Computed values

| Compound | Symmetry | System | Functional | Remark | Formation energy [eV/atom] |
|---|---|---|---|---|---|
| MoAl5 | P321 | - | SCAN | doubtful: it includes the strain energy of another functional's geometry | -0.3 |
| V<sub>2</sub>MoSi | Ama2 | - | DFT (PBEsol) | - | -0.5 |
| TaWS<sub>3</sub>Se | P3m1 | - | r2SCAN+D3(BJ) | - | -1.0 |
| CaYLi2Pb2 | P-3m1 | - | vdW-DF2 | doubtful: it includes the strain energy of another functional's geometry | -0.5 |
| Mn<sub>3</sub>Pb<sub>3</sub>Se<sub>5</sub>Te | P3m1 | - | MS0 | doubtful: it includes the strain energy of another functional's geometry | -0.5 |
| Ta<sub>2</sub>Pt<sub>2</sub>AlIn | P-4m2 | - | DFT-LDA | - | -0.5 |
| Ru<sub>3</sub>GaGe<sub>2</sub> | P6/mmm | - | r2SCAN meta-GGA | doubtful: it includes the strain energy of another functional's geometry | -0.1 |
| WMo2CrC4 | Imm2 | Imm2 order with 44% unlike pairs | r2SCAN meta-GGA | - | -0.1 |